Ac2PH2Br (space group P-3m1), neutral O interstitial defect, 24-atom cell, chemical potentials of the pure elements by DFT (r2SCAN) => formation energy -3.73 eV
Pb5CdS3Se3 (space group Pmm2), neutral Pb vacancy (site 4 of 5), 24-atom cell, chemical potentials of the pure elements by DFT (LDA) (remark: doubtful: it includes the strain energy of another functional's geometry) => formation energy 2.47 eV
La2PdCu3 (space group Fmmm), neutral La vacancy (next to 8 Cu and 4 Pd), 36-atom cell, chemical potentials of the pure elements by DFT (r2SCAN) => formation energy 3.77 eV
ordered HfS1.6Se0.4, neutral Hf vacancy (next to 4 S and 2 Se) in a sheet, 30-atom cell, chemical potentials of the pure elements by hybrid DFT (HSE06) (remark: doubtful: it includes the strain energy of another functional's geometry) => formation energy 8.31 eV
LaFe4Al8 (space group I4/mmm), neutral O interstitial, 26-atom cell, from the pure elements by DFT (PBEsol) => formation energy -2.56 eV
ordered Sn0.375Ge0.625Se0.125Te0.875 (space group P1), neutral Sn vacancy (site 1 of 3), 32-atom cell, chemical potentials of the pure elements by hybrid DFT (HSE06) (remark: doubtful: it includes the strain energy of another functional's geometry) => formation energy 0.40 eV
BaCaCu2Si2 (space group P-3m1), neutral Si-on-Cu antisite, 24-atom cell, from the pure elements by optPBE-vdW (remark: doubtful: it includes the strain energy of another functional's geometry) => formation energy -0.79 eV
HfCr2Al5 (space group C2/m), neutral Hf-on-Al antisite (next to 8 Al and 4 Hf), 32-atom cell, chemical potentials of the pure elements by DFT (PBEsol) => formation energy 1.03 eV
Ti6IrGe2 (space group P-62m), neutral O interstitial defect, 27-atom cell, chemical potentials of the pure elements by r2SCAN+D3(BJ) => formation energy -3.83 eV
AgHS (space group C2/m), neutral H vacancy, 24-atom cell, chemical potentials of the pure elements by hybrid DFT (HSE06) (remark: doubtful: it includes the strain energy of another functional's geometry) => formation energy 1.52 eV
HfTiBi (space group Pnma), neutral Bi vacancy, 24-atom cell, chemical potentials of the pure elements by SOGGA11 (remark: doubtful: it includes the strain energy of another functional's geometry) => formation energy 2.13 eV
Sc8P3Te3S (space group R-3m), neutral Te-on-Sc antisite (5-fold site), 30-atom cell, chemical potentials of the pure elements by hybrid DFT (HSE06) (remark: doubtful: it includes the strain energy of another functional's geometry) => formation energy -1.33 eV
Sr2CaPt6PdB2 (space group P-1), neutral Pt-on-B antisite, 36-atom cell, chemical potentials of the pure elements by hybrid DFT (HSE06) (remark: doubtful: it includes the strain energy of another functional's geometry) => formation energy 4.16 eV
AgInS2 (space group R3m), neutral Ag self-interstitial, 28-atom cell, chemical potentials of the pure elements by DFT (LDA) (remark: doubtful: it includes the strain energy of another functional's geometry) => formation energy 0.10 eV
HgZn5Se6 (space group R3), neutral Zn self-interstitial, 24-atom cell, chemical potentials of the pure elements by DFT (LDA) (remark: doubtful: it includes the strain energy of another functional's geometry) => formation energy 2.27 eV
Sc6In2N (space group Fm-3m), neutral In self-interstitial, 36-atom cell, chemical potentials of the pure elements by optPBE-vdW (remark: doubtful: it includes the strain energy of another functional's geometry) => formation energy 3.23 eV
HfFe6Zn6 (space group C2/m), neutral Zn vacancy (site 3 of 3), 26-atom cell, chemical potentials of the pure elements by r2SCAN+rVV10 (remark: doubtful: it includes the strain energy of another functional's geometry) => formation energy 1.69 eV
Ru3Ir2Cu2Al3 (space group P-1), neutral Ru vacancy (14-fold site), 30-atom cell, chemical potentials of the pure elements by DFT (PBEsol) => formation energy 1.07 eV
Sn3Ge3Si8 (space group P1), neutral Ge-on-Si antisite (site 2 of 8), 42-atom cell, from the pure elements by DFT (r2SCAN) (remark: doubtful: it includes the strain energy of another functional's geometry) => formation energy -0.04 eV
InAl7As8 (space group Pmm2), neutral As vacancy (site 5 of 6), 32-atom cell, from the pure elements by DFT (r2SCAN) => formation energy 4.68 eV
ordered CoAs0.25Sb0.75 (space group Pmm2), neutral As self-interstitial, 32-atom cell, chemical potentials of the pure elements by BLYP (remark: doubtful: it includes the strain energy of another functional's geometry) => formation energy 5.11 eV
Zr2Cu2Ga3 (space group P2_1/m), neutral Zr self-interstitial, 28-atom cell, chemical potentials of the pure elements by DFT (r2SCAN) => formation energy 3.11 eV
Pt6CuIn (space group P4/mmm), neutral Pt-on-In antisite, 32-atom cell, chemical potentials of the pure elements by DFT (r2SCAN) => formation energy 1.46 eV
Ti3InN2 (space group P6_3/mmc), neutral Ti vacancy (6-fold site), 48-atom cell, chemical potentials of the pure elements by PET-OMat-S (machine-learned potential) => formation energy 3.42 eV